Simulation summary

With PBE+D3, we obtain for rhombohedral GaAlAsSb (space group R3m, rhombohedral) a formation energy of -0.28 eV/atom.
Calculations on Sn2Si3 (space group C2/m) with DFT-LDA (remark: doubtful: it includes the strain energy of another functional's geometry) yield a formation energy of 0.11 eV/atom.
With DFT (PBEsol), we obtain for cubic Bi2Os2O7 (space group Fd-3m, cubic) a formation energy of -1.13 eV/atom.
Calculations on PbSi3CGe3 (space group R3m) with PET-OMat-S (machine-learned potential) yield a formation energy of 0.37 eV/atom.